DFT results

We ran DFT (r2SCAN) on the (210) surface of orthorhombic ZnGeN2 (Pna21) and found that its surface energy is 1.93 J/m2.